Computed values

| compound | system | method | remark | result |
|---|---|---|---|---|
| bilayer of GaSe-type GaInS2 (S-In-Ga-S from the bottom) on SnSe2 in AbC AbbA stacking | stacking sequence read from the bottom up, capital letters denote anions, lattice-matched by strain | HSE06 on r²SCAN+rVV10 geometries | not checked against measurements | theoretical band gap 1.4 eV |
| La/Ta co-substituted Pca2₁ ZrO2 (La on 6.25% of cation sites, Ta on 6.25% of cation sites) | ε = +2% (biaxial), (001) film, Zr28La2Ta2O64 SQS supercell, uniform P reversal, oxygen moving across the cation planes via a Pbcm structure | HSE06 on r²SCAN+rVV10 geometries | - | theoretical band gap (at the transition state) 4.9 eV |
| Pca2₁ ZrO2 with 12.5% Ga on cation sites, compensated by vacancies on 3.12% of O sites | film constrained in plane to the (001) net of the polar phase, biaxially strained by 0%, own lowest-energy orientation, alloy modeled by one Zr28Ga4O62 SQS | HSE06 on r²SCAN+rVV10 geometries | not checked against measurements; the best-oriented polar phase is strongly distorted | theoretical band gap (counting any defect levels) 5.4 eV |
| Ca+Si co-substituted rocksalt Al0.75Sc0.25N (cation-site fractions: 4.17% Ca, 4.17% Si) | fully relaxed, single Al32Sc12Si2Ca2N48 SQS | r²SCAN+rVV10 | the same calculation in HSE06 missed its lab check | theoretical band gap (counting any defect levels) 1.7 eV |
| polar orthorhombic (Pca21) Hf0.5Zr0.5O2 with Li on 6.25% of the cation sites and compensating vacancies on 4.69% of the O sites | stress-free, one quasi-random Hf15Zr15Li2O61 cell | HSE06 hybrid DFT | not checked against measurements; the polar phase is strongly distorted | theoretical band gap (counting any defect levels) 5.6 eV |
| rock salt Al0.75Sc0.25N with Ca on 2.08% of the cation sites and O on 2.08% of the anion sites | stress-free, one quasi-random Al35Sc12CaN47O cell | HSE06 on r²SCAN+rVV10 geometries | this method missed its lab check | theoretical band gap (counting any defect levels) 3.0 eV |
| GaN (wurtzite), Sr content 8.33% and Zr content 8.33% of cation sites | fully relaxed, single Ga40Sr4Zr4N48 SQS | HSE06 hybrid DFT | this method missed its lab check | theoretical band gap (counting any defect levels) 2.6 eV |
| La/V co-substituted Pca2₁ HfO2 (La on 9.38% of cation sites, V on 9.38% of cation sites) | no applied stress, one quasirandom Hf26La3V3O64 supercell, single-domain homogeneous reversal, Pbcm-mediated, O crossing from one side of the cation planes to the other | HSE06 on r²SCAN+rVV10 geometries | the polar phase is strongly distorted | theoretical band gap (at the transition state) 3.1 eV |